{"compound": "Sc3Ir2Ag", "space_group": "P4/mmm", "method": "PBEsol+SOC", "remark": "doubtful", "density of states within about 0.2 eV of the Fermi level [states/eV per atom]": 0.432}
{"compound": "epsilon-titanium monoxide", "system": "ε_biax = -2.4% in the (10-10) plane, all other strains zero", "method": "rSCAN", "density of states within about 0.2 eV of the Fermi level [states/eV per atom]": 0.104}
{"compound": "AlCu2Pt2", "space_group": "I4/mmm", "system": "in the unit cell of Co2Cu2Al", "method": "MS0", "density of states within about 0.2 eV of the Fermi level [states/eV per atom]": 0.217}
{"compound": "AgZr2As4", "space_group": "P-4m2", "method": "r2SCAN meta-GGA", "density of states within about 0.2 eV of the Fermi level [states/eV per atom]": 0.169}
{"compound": "In3CuCo", "space_group": "P3m1", "system": "ε_biax = +3% in the (11-20) plane, all other strains zero", "method": "r2SCAN meta-GGA", "density of states within about 0.2 eV of the Fermi level [states/eV per atom]": 0.370, "Drude plasma energy (mean over directions) [eV]": 4.071, "resistivity times mean free path, ρλ (mean over directions) [10⁻¹⁶ Ω m²]": 18.52, "energy relative to the unstrained cell [meV/atom]": 21.89, "mean in-plane stress, positive in tension [GPa]": 5.939}
{"compound": "AgLaMg4", "space_group": "P4/mmm", "method": "SCAN", "remark": "doubtful", "density of states within about 0.2 eV of the Fermi level [states/eV per atom]": 0.510}
{"compound": "ZnSrSb", "space_group": "P63/mmc", "method": "HSE06 hybrid DFT", "density of states within about 0.2 eV of the Fermi level [states/eV per atom]": 0.430}
{"compound": "GaCuPt2", "space_group": "Pmmm", "method": "WC", "density of states within about 0.2 eV of the Fermi level [states/eV per atom]": 0.254, "mean Fermi velocity [10⁵ m/s]": 8.609}
{"compound": "ordered Ba0.5Sr0.5Zn2", "space_group": "P6/mmm", "system": "in the unit cell of BaSrAu4", "method": "DFT (PBEsol)", "density of states within about 0.2 eV of the Fermi level [states/eV per atom]": 0.870, "Drude plasma energy (mean over directions) [eV]": 4.207, "Drude plasma energy (in the basal plane) [eV]": 4.620, "Drude plasma energy (along c) [eV]": 3.227, "resistivity times mean free path, ρλ (mean over directions) [10⁻¹⁶ Ω m²]": 14.03, "resistivity times mean free path, ρλ (in the basal plane) [10⁻¹⁶ Ω m²]": 12.07}
{"compound": "Pd3Se2", "space_group": "R32", "method": "WC", "density of states within about 0.2 eV of the Fermi level [states/eV per atom]": 0.395}
{"compound": "B2 ZnLu", "method": "LDA+SOC", "density of states within about 0.2 eV of the Fermi level [states/eV per atom]": 0.943, "mean Fermi velocity [10⁵ m/s]": 3.349}
{"compound": "CuNi2Fe", "space_group": "P4/mmm", "system": "in the unit cell of FePd2Cu", "method": "DFT-LDA", "density of states within about 0.2 eV of the Fermi level [states/eV per atom]": 1.002, "mean Fermi velocity [10⁵ m/s]": 3.088, "spin polarisation near the Fermi level [%]": -61.77, "largest spin moment on one atom [μB]": 2.779}